Calculated properties

Formula, Case, Method, Remark, Segregation energy from its most stable site in bulk Rh (negative if bound) [eV]
S diffusion along the coincidence interface of Rh(111) with bcc Ta(110), "matched at 6:5 surface cells, rotated by 19.5°, Ta strained by -0.4% and -2.4%", r²SCAN, "this method missed its lab check; an idealized interface; may depend on the cell's width; metastable, as the host can rebuild around the defect; the defect probably lies lower away from the interface", -0.98
diffusion of Cl along the Σ11 (113)[1-10] symmetric tilt GB in fcc Rh, -, GGA-PBEsol, the same calculation in r2SCAN missed its lab check, -0.79
"Hf transport along the coincidence interface of Rh(111) with SiO2(0001) (α-quartz, O-terminated)", "matched at 13:4 surface cells, rotated by 13.9°, SiO2 strained by -1.5% and -1.5%", r²SCAN, "this method missed its lab check; an idealized interface; metastable, as the host can rebuild around the defect", -2.53
F interface diffusion at the Rh(111) ∥ β-Si3N4(0001) CSL interface, "matched at 25:3 surface cells, rotated by 30°, Si3N4 strained by 2% and 2%", GGA-PBEsol, "the same calculation in r2SCAN missed its lab check; an idealized interface; metastable, as the host can rebuild around the defect", -3.17
Cl diffusion along the Rh(111)/Si-terminated 3C-SiC(111) coincidence interface, "matched at 4:3 surface cells, rotated by 30°, SiC strained by 0.7% and 0.7%", GGA-PBEsol, the same calculation in r2SCAN missed its lab check; an idealized interface, -0.92
S diffusion along the coincidence interface between Rh (111) and the Ta-terminated (0001) face of WC-type TaN, "matched at 16:13 surface cells, rotated by 13.9°, TaN strained by 1.5% and 1.5%", GGA-PBEsol, the same calculation in r2SCAN missed its lab check; an idealized interface; may depend on the cell's width, -0.75
In diffusion along the coincidence interface of Rh(111) with Ti-terminated TiN(111), "matched at 16:13 surface cells, rotated by 13.9°, TiN strained by -0.4% and -0.4%", RPBE, "the same calculation in r2SCAN missed its lab check; an idealized interface; metastable, as the host can rebuild around the defect", -0.27